Simulation summary

cubic Ce3AlC [Pm-3m] was studied in r²SCAN, where its CIE 1976 lightness equals 76, its a* value equals 2, its CIELAB b* equals 7 and its CIELAB chroma C* equals 7.
rhombohedral AgTeSe [R3m] was studied in r2SCAN+rVV10, where its real part of the dielectric constant at a wavelength of 633 nm equals 1.7 and its imaginary part of the dielectric constant at a wavelength of 633 nm equals 7.4.